Simulation summary

Zr3GeN (Cmcm), Mo substituting for Zr (14-fold site), 1 in 18
functional: PET-OMAD-S (machine-learned potential)
substitutional energy: 1.65 eV

KNa2Au3P2 (potassium sodium gold phosphide) (R-3m, rhombohedral)
functional: vdW-DF-cx
ΔEf: -0.40 eV per atom

BaMg2AuSi (barium magnesium gold silicide) (I4mm, tetragonal), (100) surface, 9.1 Å film
functional: HSEsol
remark: doubtful: it includes the strain energy of another functional's geometry
E_surf: 0.93 J/m²

TiNb2V2B6 (titanium niobium vanadium boride) (Cmmm, orthorhombic), Zr substituting for Nb (Zr_Nb), 1 in 8
functional: r2SCAN
mean density of states in a window of roughly ±0.4 eV centred on EF: 0.236 states/eV per atom

manganese(II) nitride (Mn3N2) (R-3c, rhombohedral), (0001) surface, 6.8 Å film
functional: PBEsol+DMFT
largest local d moment surviving at long times in the paramagnet: 4.018 μB
maximum instantaneous local moment of a d shell: 4.160 μB

Rh-Pd-Ni compound RhPd4Ni4 (I4/mmm, tetragonal), (110) surface, 11.2 Å film
functional: HSE06
theoretical electronic band gap: 0.00 eV

Y2Pt3AlSi4 (yttrium platinum aluminum silicide) (P-4m2, tetragonal), neutral Pt antisite on the Y site (Pt_Y), 30-atom cell
functional: r2SCAN-L
mean density of states in a window of roughly ±0.4 eV centred on EF: 0.310 states/eV per atom

Al4In2N3P3 (Cm, monoclinic)
functional: r2SCAN
mean density of states in a window of roughly ±0.4 eV centred on EF: 0.082 states/eV per atom

Sc-Rh compound ScRh3 (Pm-3m, cubic), (311) surface, 7.0 Å film
functional: r2SCAN+rVV10
electron work function: 4.20 eV

Sc2S2Te(010) slab (Immm, orthorhombic), 5.1 Å film
functional: HISS
conduction band minimum below the vacuum level: 3.39 eV

RaPo(110) slab (Fm-3m, cubic), 12.9 Å film
functional: PBEsol
E_surf: 0.50 J/m²

ordered In0.5Ga1.5B2As3Sb (P1, triclinic)
functional: r2SCAN
ΔEf: 0.02 eV per atom